the reaction Rh(acac)(cod)* → Rh(cyclo[CH2CH2CHCHCH2CHCHCH])(acac)* + H* on Rh(111) precovered with 5.7 CO per nm² (1.57 nm² cell, acac: acetylacetonate, cod: 1,5-cyclooctadiene) was studied in r²SCAN+rVV10//rev-vdW-DF2 (remark: the same calculation in rev-vdW-DF2 missed its lab check on clean surfaces' barriers; any barrier to entering the layer is left out; the slab's lower magnetic state isn't used), where its saddle-point energy with respect to the gaseous reactant equals -3.05 eV. the elementary step NH3* ⟶ NH2* + H* on a Ru(10-15) surface precovered with 2,4-dimethylpentadienyl (C7H11) at 1.2 nm⁻² (1.69 nm² cell, dmpd: 2,4-dimethylpentadienyl) was studied in rev-vdW-DF2 (remark: this method missed its lab check on clean surfaces' barriers; any barrier to entering the layer is left out), where its saddle-point energy with respect to the gaseous reactant equals -0.32 eV. Within rev-vdW-DF2, the reaction MoO2I2* → MoOI2* + O* on Mo(110) precovered with 10.7 NH per nm² (1.12 nm² cell) (remark: this method missed its lab check on clean surfaces' barriers; the saddle has no imaginary mode on a rigid slab; the layer rearranges into a higher form than its reference, and a lower one may exist) is found to have a saddle-point energy with respect to the gaseous reactant of -2.66 eV and a ΔEa,app (covered − clean), with gas-phase reference states of 3.19 eV.